DFT results

## LiCr(TeO₃)₂ (I-42d)
r²SCAN+U results
density ρ: 4.62 g cm⁻³
energy relative to the most stable decomposition products: -12 meV per atom

## Ni3SiO6 (R3)
r²SCAN+U results
density ρ: 5.59 g cm⁻³
energy relative to the most stable decomposition products: 59 meV per atom

## AlCl₃ (Fddd)
r2SCAN results
density ρ: 2.48 g cm⁻³
energy relative to the most stable decomposition products: 8 meV per atom
E_coh: 3.65 eV per atom
measured: AlCl3 (C2/m): cohesive energy = 3.59 eV per atom (heats of formation); AlCl3 (hexagonal): density = 2.44 g/cm³ (298 K)

## CoRuP (P4/nmm)
r2SCAN results
density ρ: 8.38 g cm⁻³
energy relative to the most stable decomposition products: 140 meV per atom
E_coh: 5.15 eV per atom
electronic density of states at the Fermi level N(EF): 0.83 per eV per atom

## Zn₃In (Cmcm)
r²SCAN+rVV10 results
density ρ: 7.47 g cm⁻³
energy relative to the most stable decomposition products: 74 meV per atom
E_coh: 1.85 eV per atom
electronic density of states at the Fermi level N(EF): 0.25 per eV per atom

## mitrofanovite Pt₃Te₄ (R-3m)
vdW-DF-cx results
density ρ: 11.15 g cm⁻³
energy relative to the most stable decomposition products: -6 meV per atom
electronic density of states at the Fermi level N(EF): 0.30 per eV per atom

## W₇Te₁₂S₁₄ (P3)
r²SCAN+rVV10 results
density ρ: 6.51 g cm⁻³
energy relative to the most stable decomposition products: 51 meV per atom
E_coh: 4.53 eV per atom

## NaAu (Fm-3m)
r2SCAN results
density ρ: 7.06 g cm⁻³
energy relative to the most stable decomposition products: 216 meV per atom
E_coh: 2.38 eV per atom

## YbBe2P2 (P-3m1)
r²SCAN+rVV10 results
density ρ: 5.48 g cm⁻³
energy relative to the most stable decomposition products: -136 meV per atom
E_coh: 4.33 eV per atom

## Ba₂Zn₅Ga₃ (Amm2)
r2SCAN results
density ρ: 6.15 g cm⁻³
energy relative to the most stable decomposition products: 34 meV per atom
E_coh: 2.34 eV per atom
electronic density of states at the Fermi level N(EF): 0.38 per eV per atom

## BaGaSi₅ (Pnma)
PBEsol results
density ρ: 4.08 g cm⁻³
energy relative to the most stable decomposition products: 10 meV per atom
electronic density of states at the Fermi level N(EF): 0.15 per eV per atom

## Lu₃Sc₄MgIr₈ (P4/mmm)
r2SCAN results
density ρ: 13.80 g cm⁻³
energy relative to the most stable decomposition products: 12 meV per atom
E_coh: 6.48 eV per atom
electronic density of states at the Fermi level N(EF): 0.18 per eV per atom